First-principles data

PET-OMat-S (machine-learned potential) run on BaFe2S4 (P6322), -2% uniaxial strain along [11-20] finished: energy relative to the unstrained cell = 0.561 meV/atom, uniaxial stress, positive in tension = -0.391 GPa
EAM (force field) run on Fe3Pt4Ni5 (Pmmm, No. 47), ε_[001] = +1.2%, uniaxial finished: energy relative to the unstrained cell = 0.441 meV/atom, uniaxial stress, positive in tension = 1.012 GPa
PET-OMat-S (machine-learned potential) run on W2C (Pbcn), -0.8% uniaxial strain along [001] finished: energy relative to the unstrained cell = 0.800 meV/atom, uniaxial stress, positive in tension = -2.632 GPa
GGA-PBEsol run on ordered ScIn0.5Ga0.5O3 (R3, No. 146), under +1.5% shear between [0001] and [11-20] finished: energy relative to the unstrained cell = 0.606 meV/atom, shear stress = 1.157 GPa
CHGNet 0.3.0 (machine-learned potential) run on wurtzite-derived zinc silicon nitride, ε_[010] = -3%, uniaxial finished: energy relative to the unstrained cell = 6.348 meV/atom, uniaxial stress, positive in tension = -6.058 GPa
SevenNet-l3i5+D3(BJ) (machine-learned potential) run on ordered SnPtS3.5Se0.5 (Cm, No. 8), uniaxial [100] strain of +3%, laterally clamped finished: energy relative to the unstrained cell = 2.006 meV/atom, uniaxial stress, positive in tension = 0.987 GPa
PET-OMat-S+D3(BJ) (machine-learned potential) run on Ti2NbVO8 (Cm, No. 8), (001) biaxial strain, ε = +1% finished: energy relative to the unstrained cell = 2.541 meV/atom, mean in-plane stress, positive in tension = 3.170 GPa
r²SCAN run on WTe2, sheet, +0.5% biaxial strain in its plane finished: energy relative to the unstrained cell = 0.607 meV/atom, mean in-plane stress, positive in tension = 0.560 N/m
LDA run on Al5InSb6 (P31m), +2% biaxial strain in the (0001) plane, other dimensions held finished: energy relative to the unstrained cell = 9.331 meV/atom, mean in-plane stress, positive in tension = 2.440 GPa
PET-MAD-S 1.6 (machine-learned potential) run on TiTa2Nb3N6 (Cm), +4.5% shear strain between [001] and [010] finished: energy relative to the unstrained cell = 10.09 meV/atom, shear stress = 6.669 GPa
GGA-PBE run on AgInCr2O8 (I-4, No. 82), (001) biaxial strain, ε = +1.6% (remark: doubtful) finished: energy relative to the unstrained cell = 2.066 meV/atom, mean in-plane stress, positive in tension = 1.784 GPa
rigid-ion Morse (force field) run on Zn2SnO4 (Pbam), +1% biaxial strain in the (001) plane finished: energy relative to the unstrained cell = 2.087 meV/atom, mean in-plane stress, positive in tension = 2.917 GPa
PET-MAD-S 1.6 (machine-learned potential) run on TaSe2 (tantalum diselenide), 2D form, uniaxial strain of +1.5% parallel to the shortest primitive vector finished: energy relative to the unstrained cell = 1.460 meV/atom, uniaxial stress, positive in tension = 0.944 N/m
WC run on γ-TiCu (P4/nmm), -1% biaxial strain in the (100) plane (remark: doubtful: it includes the strain energy of another functional's geometry) finished: energy relative to the unstrained cell = 1.338 meV/atom
GFN1-xTB (tight binding) run on In5AlP6 (P-4m2, No. 115), ε_[001] = +1.2%, uniaxial finished: energy relative to the unstrained cell = 0.540 meV/atom, uniaxial stress, positive in tension = 0.567 GPa
EAM (force field) run on Ti3MoCo2 (Fmm2, No. 42), ε_[100] = +1%, uniaxial finished: energy relative to the unstrained cell = 0.660 meV/atom, uniaxial stress, positive in tension = 1.328 GPa